First-principles data

zircon-type HfSiO4, Y–H complex (Y_Hf–H_i) by HSE06 hybrid DFT -> spin magnetic moment in the +1 charge state 1 μ_B, spin magnetic moment in the 0 charge state 0 μ_B, spin magnetic moment in the -2 charge state 0 μ_B
zinc-blende GaSb, Sb vacancy (VSb) by HSE06 hybrid DFT (remark: v_Sb(-1) can rearrange into a lower defect; v_Sb can rearrange into a lower defect) -> spin magnetic moment in the -1 charge state 0 μ_B
ferroelectric orthorhombic HfO2, Zr atom occupying a Hf lattice site (ZrHf) by HSE06 hybrid DFT -> spin magnetic moment in the 0 charge state 0 μ_B, spin magnetic moment in the -1 charge state 1 μ_B
α-quartz SiO2, C–F complex (C_Si–F_i) by HSE06 hybrid DFT (remark: C_Si–F_i can rearrange into a lower defect) -> spin magnetic moment in the -2 charge state 1 μ_B
zinc-blende SiC, carbon–silicon divacancy (VC–VSi) by HSE06 hybrid DFT -> spin magnetic moment in the +1 charge state 1 μ_B, spin magnetic moment in the 0 charge state 2 μ_B, spin magnetic moment in the -1 charge state 1 μ_B
β-Ga2O3 (space group C2/m), Ti on Ga's site next to Zn on Ga's site by HSE06 hybrid DFT -> spin magnetic moment in the +2 charge state 2 μ_B, spin magnetic moment in the +1 charge state 1 μ_B, spin magnetic moment in the 0 charge state 0 μ_B, spin magnetic moment in the -1 charge state 1 μ_B
ordered Hf0.5Zr0.5O2 (space group Pc, No. 7), Ga atom occupying a Hf lattice site (GaHf), ordered alloy by HSE06 hybrid DFT -> spin magnetic moment in the 0 charge state 1 μ_B, spin magnetic moment in the -1 charge state 0 μ_B
tetragonal SrTiO3 (space group I4/mcm, No. 140), Na atom occupying a Sr lattice site (NaSr) by HSE06 hybrid DFT (remark: sensitive to the host's soft mode; the perfect host can distort, which the reference lacks) -> spin magnetic moment in the -1 charge state 0 μ_B
anatase TiO2 (space group I41/amd), F on O's site next to N on O's site by HSE06 hybrid DFT (remark: F_O–N_O(+8) may not be converged) -> spin magnetic moment in the +8 charge state 0 μ_B
α-Al2O3, C–vacancy complex (CAl–VO) by HSE06 hybrid DFT (remark: C_Al–v_O can rearrange into a lower defect) -> spin magnetic moment in the +1 charge state 0 μ_B
rutile GeO2, germanium–oxygen divacancy (VGe–VO) by HSE06 hybrid DFT (remark: the host may rearrange around v_Ge–v_O(+1); v_Ge–v_O can rearrange into a lower defect) -> spin magnetic moment in the +1 charge state 1 μ_B
wurtzite GaN (space group P63mc), C on Ga's site next to Ge on Ga's site by HSE06 hybrid DFT -> spin magnetic moment in the +2 charge state 0 μ_B, spin magnetic moment in the +1 charge state 1 μ_B
diamond cubic Si, vacancy–O complex (V_Si–O_i) by HSE06 hybrid DFT -> spin magnetic moment in the +1 charge state 1 μ_B, spin magnetic moment in the 0 charge state 0 μ_B, spin magnetic moment in the -1 charge state 1 μ_B
monoclinic ZrO2, Al–Al complex (AlZr–AlZr) by HSE06 hybrid DFT -> spin magnetic moment in the 0 charge state 0 μ_B, spin magnetic moment in the -2 charge state 0 μ_B
wurtzite ZnO, Li atom occupying a Zn lattice site (LiZn) by HSE06 hybrid DFT (remark: a level of Li_Zn(0) may be missing; Li_Zn probably holds its hole too weakly here) -> spin magnetic moment in the 0 charge state 1 μ_B
2H-MoS2 (space group P63/mmc), Ti on Mo's site next to a vacancy of Mo by HSE06 hybrid DFT -> spin magnetic moment in the -1 charge state 1 μ_B
β-Si3N4, vacancy–O complex (V_Si–O_i) by HSE06 hybrid DFT (remark: the host may rearrange around v_Si–O_i(-5); v_Si–O_i(-5) may not be converged; v_Si–O_i can rearrange into a lower defect) -> spin magnetic moment in the -5 charge state 1 μ_B
zinc-blende GaP, O–Si complex (OP–SiGa) by HSE06 hybrid DFT (remark: O_P–Si_Ga(-2) has rearranged away from the named sites) -> spin magnetic moment in the -2 charge state 0 μ_B
hexagonal La2O3 (space group P-3m1), Ge on La's site next to N on O's site by HSE06 hybrid DFT (remark: Ge_La–N_O(+8) may not be converged) -> spin magnetic moment in the +8 charge state 0 μ_B
InGaZnO4 (space group P2/m, No. 10), N–vacancy complex (NO–VIn), ordered alloy by HSE06 hybrid DFT (remark: N_O–v_In(+4) may not be converged) -> spin magnetic moment in the +4 charge state 0 μ_B
ZnTe (space group F-43m), Cl on Te's site next to a vacancy of Te by HSE06 hybrid DFT (remark: the host may rearrange around Cl_Te–v_Te(+1)) -> spin magnetic moment in the +1 charge state 0 μ_B
rock-salt MgO, N–H complex (N_O–H_i) by HSE06 hybrid DFT -> spin magnetic moment in the +1 charge state 1 μ_B, spin magnetic moment in the 0 charge state 0 μ_B, spin magnetic moment in the -2 charge state 0 μ_B
zinc-blende Si0.5Ge0.5 (space group F-43m, No. 216), C–C complex (CSi–CSi), ordered alloy by HSE06 hybrid DFT (remark: C_Si–C_Si can rearrange into a lower defect) -> spin magnetic moment in the 0 charge state 0 μ_B
wurtzite AlN, Li–Y complex (LiAl–YAl) by HSE06 hybrid DFT -> spin magnetic moment in the -1 charge state 1 μ_B, spin magnetic moment in the -2 charge state 0 μ_B